Simulation summary

According to hybrid DFT (HSE06), lead at the tin position (Pb_Sn) in As4 Ge2 Sn1 (P-42m) (substituted fraction x = 1/4) (remark: doubtful: it includes the strain energy of another functional's geometry) has a substitution energy of 0.60 eV.
At the SOGGA level, scandium at the zirconium position (Sc_Zr) (site 1 of 2) in Hf1 Se8 Ti1 Zr2 (P3m1) (substituted fraction x = 1/8) (remark: doubtful: it includes the strain energy of another functional's geometry) shows a substitution energy of 0.00 eV.
According to r²SCAN+D3(BJ), aluminum at the silicon position (Al_Si) (site 5 of 5) in C7 Si5 (Pm) (substituted fraction x = 1/20) (remark: doubtful) has a substitution energy of 1.23 eV.
At the DFT (r2SCAN) level, Cd substituting for Au (site 2 of 5) in TiAu9 (C2/m) (1 in 27) shows a substitution energy of -0.50 eV.
According to BEEF-vdW, cobalt at the ruthenium position (Co_Ru) (14-fold site) in Al2 Nb1 Rh1 Ru2 (P4mm) (substituted fraction x = 1/8) has a substitution energy of 0.57 eV.
According to DFT-LDA, bismuth at the tellurium position (Bi_Te) (next to 3 Ga) in a sheet of Ga4 In2 S3 Te3 (substituted fraction x = 1/9) (remark: doubtful: it includes the strain energy of another functional's geometry) has a substitution energy of 1.29 eV.
At the r²SCAN+SOC level, platinum at the silicon position (Pt_Si) in α-iron disilicide (substituted fraction x = 1/16) (remark: doubtful: it includes the strain energy of another functional's geometry) shows a substitution energy of 0.16 eV.
At the DFT (r2SCAN) level, tantalum at the zirconium position (Ta_Zr) (8-fold site) in D88 Zr5Si3 (substituted fraction x = 1/20) shows a substitution energy of 0.34 eV.
According to PET-OMat-S (machine-learned potential), zinc at the copper position (Zn_Cu) in Al6 Cu1 Ni3 (P3m1) (substituted fraction x = 1/4) has a substitution energy of 0.62 eV.
According to TM, antimony at the silicon position (Sb_Si) in ordered FeGe0.5Si0.5 (P4/mmm) (substituted fraction x = 1/8) (remark: doubtful: it includes the strain energy of another functional's geometry) has a substitution energy of 2.87 eV.
According to SOGGA11, gallium at the boron position (Ga_B) in calcite-type ytterbium borate (substituted fraction x = 1/8) has a substitution energy of 3.48 eV.
At the DFT (r2SCAN) level, hafnium at the tantalum position (Hf_Ta) in Pd6 Ta1 V1 (P4/mmm) (substituted fraction x = 1/4) shows a substitution energy of -1.62 eV.
At the rVV10 level, yttrium at the strontium position (Y_Sr) in Bi2 O4 Sr1 (C2/m) (substituted fraction x = 1/4) shows a substitution energy of -0.97 eV.
At the optB88-vdW level, zinc at the silicon position (Zn_Si) in YSi2 (yttrium disilicide) (P6/mmm) (substituted fraction x = 1/16) (remark: doubtful: it includes the strain energy of another functional's geometry) shows a substitution energy of -0.96 eV.
At the DFT (r2SCAN) level, Sb substituting for Te in Ba2GeTe2F2 (P-4m2) (1 in 8) shows a substitution energy of 1.38 eV.
At the hybrid DFT (HSE06) level, phosphorus at the oxygen position (P_O) in LiNbO3-type lithium tantalate (substituted fraction x = 1/24) shows a substitution energy of 7.73 eV.